DFT results

## Mo((CH3)3CN)2* → Mo((CH3)3CN)* + (CH3)3CN* on the Mo(111) surface
harmonic transition-state theory on rev-vdW-DF2 results
remark: this method missed its lab check on barriers
log10 of the forward rate constant in s⁻¹ (200 °C): 0.0
log10 of the forward rate constant in s⁻¹ (300 °C): 2.2
log10 of the forward rate constant in s⁻¹ (400 °C): 3.8
log10 of the backward rate constant in s⁻¹ (300 °C, per site at unit coverages): 7.5

## RuCl2(CO)2* dissociation to RuCl2(CO)* + CO* over the Ru/Si-terminated CsCl-type RuSi(110) slab
harmonic transition-state theory on r²SCAN+rVV10//rev-vdW-DF2 results
remark: the same calculation in rev-vdW-DF2 missed its lab check on barriers; further bonds break past the saddle
log10 of the forward rate constant in s⁻¹ (200 °C): 4.7
log10 of the forward rate constant in s⁻¹ (300 °C): 6.2
log10 of the forward rate constant in s⁻¹ (400 °C): 7.2
log10 of the backward rate constant in s⁻¹ (300 °C, per site at unit coverages): 5.0

## reaction Cu(Cp)* → Cu* + (Cp)* on Al-terminated θ-CuAl2(001)
harmonic transition-state theory on optB88-vdW//rev-vdW-DF2 results
remark: the same calculation in rev-vdW-DF2 missed its lab check on barriers; the saddle has no imaginary mode on a rigid slab; the surface itself rearranges
log10 of the forward rate constant in s⁻¹ (200 °C): 8.5
log10 of the forward rate constant in s⁻¹ (300 °C): 9.1
log10 of the forward rate constant in s⁻¹ (400 °C): 9.6

## the reaction CH3NH2* → CH2NH2* + H* on Rh(111)
harmonic transition-state theory on RPBE//rev-vdW-DF2 results
log10 of the forward rate constant in s⁻¹ (200 °C): 3.4
log10 of the forward rate constant in s⁻¹ (300 °C): 5.0
log10 of the forward rate constant in s⁻¹ (400 °C): 6.1
log10 of the backward rate constant in s⁻¹ (300 °C, per site at unit coverages): 5.8
log10 of the reaction probability per collision from the gas (300 °C): -7.1

## the reaction Al(acac)Cl* → AlCl* + acac* on Al-terminated RuAl(100), acac: acetylacetonate
harmonic transition-state theory on r²SCAN+rVV10//rev-vdW-DF2 results
remark: the same calculation in rev-vdW-DF2 missed its lab check on barriers
log10 of the forward rate constant in s⁻¹ (200 °C): -9.4
log10 of the forward rate constant in s⁻¹ (300 °C): -5.2
log10 of the forward rate constant in s⁻¹ (400 °C): -2.2
log10 of the backward rate constant in s⁻¹ (300 °C, per site at unit coverages): 13.1

## reaction Mo((CH3)3CN)2(N(CH3)2)(NH2)* → Mo((CH3)3CN)2(N(CH3)2)(NH)* + H* on Mo/N-terminated β-Mo2N(001)
harmonic transition-state theory on rev-vdW-DF2 results
remark: this method missed its lab check on barriers; the program warned about an electronic state
log10 of the forward rate constant in s⁻¹ (200 °C): 0.0
log10 of the forward rate constant in s⁻¹ (300 °C): 2.3
log10 of the forward rate constant in s⁻¹ (400 °C): 4.0
log10 of the backward rate constant in s⁻¹ (300 °C, per site at unit coverages): 2.4

## H loss from Si2H6* to give SiH3SiH2* and H* on the Si-terminated (210) facet of HfSi (axis convention b < c < a)
harmonic transition-state theory on RPBE//rev-vdW-DF2 results
log10 of the forward rate constant in s⁻¹ (200 °C): 11.5
log10 of the forward rate constant in s⁻¹ (300 °C): 11.9
log10 of the forward rate constant in s⁻¹ (400 °C): 12.1
log10 of the backward rate constant in s⁻¹ (300 °C, per site at unit coverages): 8.7
log10 of the reaction probability per collision from the gas (300 °C): -0.3

## COH(a) → OH(a) + C(a), CoSi2(111), Si termination
harmonic transition-state theory on RPBE//rev-vdW-DF2 results
log10 of the forward rate constant in s⁻¹ (200 °C): 1.7
log10 of the forward rate constant in s⁻¹ (300 °C): 3.6
log10 of the forward rate constant in s⁻¹ (400 °C): 5.0

## formation of SiH3* and HCl* from SiH4* and Cl* on Ni-terminated δ-Ni2Si(100), axes chosen so that b < a < c
harmonic transition-state theory on RPBE//rev-vdW-DF2 results
log10 of the forward rate constant in s⁻¹ (200 °C, per site at unit coverages): 3.0
log10 of the forward rate constant in s⁻¹ (300 °C, per site at unit coverages): 4.8
log10 of the forward rate constant in s⁻¹ (400 °C, per site at unit coverages): 6.0
log10 of the backward rate constant in s⁻¹ (300 °C, per site at unit coverages): 9.0

## the reaction CH3CH* → CH3* + CH* on Cu(111)
harmonic transition-state theory on optB88-vdW//rev-vdW-DF2 results
remark: the same calculation in rev-vdW-DF2 missed its lab check on barriers
log10 of the forward rate constant in s⁻¹ (200 °C): -1.1
log10 of the forward rate constant in s⁻¹ (300 °C): 1.3
log10 of the forward rate constant in s⁻¹ (400 °C): 3.0
log10 of the backward rate constant in s⁻¹ (300 °C, per site at unit coverages): 8.1

## CCH2CH2CH(O)CHC* + O* → CCH2CHCH(O)CHC* + OH* on Ru(0001)
harmonic transition-state theory on rev-vdW-DF2 results
remark: this method missed its lab check on barriers
log10 of the forward rate constant in s⁻¹ (200 °C, per site at unit coverages): -8.3
log10 of the forward rate constant in s⁻¹ (300 °C, per site at unit coverages): -4.5
log10 of the forward rate constant in s⁻¹ (400 °C, per site at unit coverages): -1.8
log10 of the backward rate constant in s⁻¹ (300 °C, per site at unit coverages): 4.0

## CH3C(CH)NCCH* → CH3C(C)NCCH* + H* on Co/Si-terminated CoSi(100)
harmonic transition-state theory on RPBE//rev-vdW-DF2 results
log10 of the forward rate constant in s⁻¹ (200 °C): -1.1
log10 of the forward rate constant in s⁻¹ (300 °C): 1.4
log10 of the forward rate constant in s⁻¹ (400 °C): 3.2
log10 of the backward rate constant in s⁻¹ (300 °C, per site at unit coverages): 8.1